Crystal  System  Method  Remark  ΔE, separated reactants → adsorbed products [eV]  Reaction energy to the fully separated products, referenced to the separated reactants [eV]  Energy of the separated products relative to the separated reactants, with surface annealing [eV]  ΔE_des (gaseous product) [eV]
a-HfO2 with 6.7 F/nm²  reaction Mo(CO)6 → Mo(CO)5* + CO, A = 1.19 nm² per cell  ωB97M-V//r2SCAN+rVV10  not checked against measurements; one patch of a glass that a learned potential made; the slab has a lower form  0.05  0.43  0.24  0.38